Hf3V4O16 (I-42d, no. 122)
functional: r2SCAN+U
formation enthalpy: -2.90 eV atom⁻¹

AgCuO2 (P21/c)
functional: r²SCAN
formation enthalpy: -0.49 eV atom⁻¹

ThMn2Ge2 (I4/mmm, no. 139)
functional: r²SCAN
formation enthalpy: -0.60 eV atom⁻¹

BeCN2 (Amm2)
functional: r2SCAN+rVV10
formation enthalpy: -0.53 eV atom⁻¹